Computed values

NaFeO2 (P41212) by HSE06 => calculated electronic band gap 4.50 eV
hexagonal ThPH (P6_3/mmc), (10-11) surface plane by LDA => surface energy per unit area 1.61 J/m²
orthorhombic NbV2O6 (P2_12_12) by r2SCAN+U => formation energy from the elements -2.70 eV/atom
rhombohedral AlMo3O6 (R32) by r²SCAN => maximum magnetic moment on an individual atom 1.34 μ_B, saturation magnetisation μ_0M_s 0.00 T
willemite-II trisilicon tetranitride (I-43d) by r²SCAN => bulk modulus B_0 274 GPa; vs experiment: Si3N4 (phase not stated): bulk modulus 235 GPa (ceramic)
tetragonal Mn4VO5 (I4/m), start: HSE06 by spin-polarised G0W0@HSE06 => E(lowest unoccupied d) − E_CBM (G₀W₀/HSE06) 1.86 eV
barium hexaferrite (BaM) by r2SCAN+U => calculated electronic band gap 1.80 eV
CsCuTe4 (P213) by r2SCAN+rVV10 => V/N 41.6 Å^3/atom
LiV3Se4 (P-43m) by r²SCAN => ρ_calc 4.17 g/cm³, energy above the convex hull of competing phases 252 meV per atom, E_coh 4.08 eV/atom, electronic DOS g(E_F) 0.25 per eV per atom
rhombohedral HfFe3Ag2As4 (R-3m) by r2SCAN+rVV10 => ρ_calc 8.24 g/cm³, energy above the convex hull of competing phases 150 meV per atom, E_coh 4.17 eV/atom, electronic DOS g(E_F) 0.37 per eV per atom
triclinic Mn2AlO2F3 (P-1) by r2SCAN+U => ρ_calc 3.75 g/cm³, energy above the convex hull of competing phases 73 meV per atom
K2MgH4 (I4/mmm) by r²SCAN => bulk modulus B_0 24 GPa
cubic CuZnSn (F-43m) by r²SCAN => ρ_calc 7.61 g/cm³, energy above the convex hull of competing phases 69 meV per atom, E_coh 2.88 eV/atom, electronic DOS g(E_F) 0.30 per eV per atom
trigonal CuGe3 (P-3m1) by r²SCAN => formation energy from the elements 0.02 eV/atom
triclinic W3Co2Al (P-1) by r²SCAN => V/N 13.6 Å^3/atom
SrV2O4Se2 (P1) by r²SCAN => formation energy from the elements -2.24 eV/atom
tetragonal Ni3Pd5Ag (I4mm) by r²SCAN => bulk modulus B_0 171 GPa
monoclinic NiTiSiO5 (P2_1/c) by r2SCAN+U => net magnetization 0.00 Bohr magnetons per atom
orthorhombic BiFe2SbO6 (Cmc2_1), transition: Néel by HSE06 fit to orders, Monte Carlo => Néel temperature T_N from a fit to HSE06 energies of magnetic orderings 274 K
orthorhombic Sc2Zr (Cmcm) by r²SCAN (remark: the magnetic order is undecided) => maximum magnetic moment on an individual atom 0.25 μ_B, saturation magnetisation μ_0M_s 0.10 T, magnitude of the spin polarization at the Fermi level 32 %, energy by which FM order is favored over the best competing order -0.1 meV per magnetic atom
TiO2 (Pn-3m), (210) surface by r²SCAN => surface energy per unit area 0.65 J/m²; vs experiment: TiO2 (rutile, P42/mnm): mean surface energy 2.2 J/m² (surface enthalpy)
rhombohedral V6CSb2Te2 (R-3m), (02-21) surface plane by PBEsol => surface energy per unit area 1.16 J/m²
2H-niobium(IV) sulfide by r²SCAN => V/N 20.5 Å^3/atom
tetragonal MoSiO5 (P4/n) by r2SCAN+rVV10 => G 51 GPa, modulus of elasticity 115 GPa